unsupported monolayer graphene, one impact of a neutral 15 eV Ar atom, 0 K slab, normal-incidence trajectory whose line lies 1.10 Å and 1.11 Å from two C atoms at the top, taken at the projectile's force maximum; r²SCAN molecular dynamics (remark: one trajectory, not a mean); net force on the projectile 19.7 eV/Å; rNN(projectile–C) 2.00 angstrom; projectile depth d below the host's uppermost atom (d < 0 above it) -1.34 angstrom; kinetic energy of the projectile 2.74 eV
MgZn3Se4 (P-43m), Cr on Zn's site, an ordered alloy, with the pure elements as reservoirs; r²SCAN with HSE06 band edges (remark: not checked against measurements); defect formation energy at mid-gap 1.05 eV; thermodynamically stable charge state at EF = E_VBM + Eg/2 0.00 e